With PBEsol ΔSCF on r2SCAN+rVV10 geometries, we obtain for a surface Ru atom (bonded to 6 Al and 4 Ru, and to N of the adsorbate; 0.2 Å above the adsorbate-free surface's top heavy atom) beside intact adsorbed N2 on clean RuAl(110) (coverage 1.00 per nm²) (remark: its lab check passed, but had no case like this) a Ru 3d5/2 relative binding energy (substrate line set to zero) of 0.41 eV.